HSE06 gives Na2GaAlO4 (sodium gallium aluminum oxide) in #82 a wavenumber of the lowest-lying optical phonon at the Brillouin zone centre (negative if imaginary) of 145.3 cm-1.
r2SCAN predicts that As4 Ge4 Nb1 Ta1 Ti2 in #107 has a volumetric mass density of 7.926 g/cm³, an average nearest-neighbour interatomic distance of 2.639 Å, a lattice parameter a of 5.037 Å, a c lattice constant of 15.85 Å, an avg. distance from Nb to its 9 NNs of 2.745 Å and an avg. distance from Ta to its 9 NNs of 2.745 Å.
r2SCAN gives TaZnBi in I4/mmm a V/N of 20.8 Å^3/atom.
r2SCAN+SOC predicts that CaPd2Sn in P4/mmm has a formation energy from the elements of -0.65 eV per atom.